Computed values

DFT-r2SCAN gives Mg_Ga-Be_i in GaN (charge +1, Cs symmetry, local vibrational mode: the 2nd highest of 8) a mode kinetic energy fraction on the defect Be of 0.59, a modal KE fraction (N neighbour, 1.67 Å from defect Be) of 0.07, a modal KE fraction (N neighbour, 1.66 Å from defect Be) of 0.07, a modal KE fraction (N neighbour, 1.71 Å from defect Be) of 0.06, a kinetic energy fraction of the mode localized on a Mg neighbor at 2.26 Å from the defect Be of 0.04 and an angle of the mode eigenvector to the crystallographic c axis at the defect's beryllium atom of 87 degrees.
DFT-r2SCAN gives C_P-P_In in InP (charge +1, C3v symmetry, local vibrational mode: the 5th highest of 8 found about its light atoms, mostly of atoms other than the defect's P and C, in a phonon gap) (remark: further local modes may be missing) a highest proportion of the mode's vibrational kinetic energy localised on any one of the 3 P neighbours 2.33 Å from the P of the defect of 0.30, a proportion of the mode's vibrational kinetic energy localised on one P neighbour 2.33 Å from the P of the defect (2nd highest of 3 such neighbours) of 0.29 and a weight in the mode's kinetic energy distribution (KED) of a single P at 2.33 Å from the defect P, 3rd highest of 3 such atoms of 0.28.